Simulation summary

| Formula | Case | Method | Remark | Average C-Hf distance in the surface bonds [Å] | Average O-Hf distance in the surface bonds [Å] | Mean charge of a molecule's largest adsorbed fragment from Bader analysis [e] | Dipole moment change per cell with respect to the uninhibited surface (positive end outward = positive) [e Å] |
|---|---|---|---|---|---|---|---|
| amorphous HfO2 with 6.7×10¹⁴ OH/cm² | full inhibitor layer of acetic acid (bound by AcOH + OH* → C2H3O2* + H2O), in-plane cell area 1.19 nm², areal density of 6.7 molecules/nm² | r2SCAN+rVV10 | one patch of a glass that a learned potential made | 2.74 | 2.26 | -0.74 | 0.26 |